First-principles data

We ran r2SCAN+rVV10//rev-vdW-DF2 on the reaction Ru(cyclo[C(CHCH3)CHCHCHCHCH])(chd)* → Ru(chd)* + cyclo[C(CHCH3)CHCHCHCHCH]* on Ru(10-11) (chd: 1,3-cyclohexadiene) (remark: this method puts whole depositions too far uphill) and found that its energy change of the surface reaction, each species adsorbed on its own is -0.34 eV. When the reaction MoCl3* → MoCl2* + Cl* (further dissociation; following MoCl5 → MoCl4* + Cl* and then MoCl4* → MoCl3* + Cl*; the grafted Mo is bonded to three Mo of the surface) on bare Mo(110) (1.12 nm² cell) is calculated with RPBE//r2SCAN+rVV10 (remark: not checked against measurements), the reaction energy ΔE is -0.51 eV and the reaction energy to the product, at the best site found is -0.93 eV.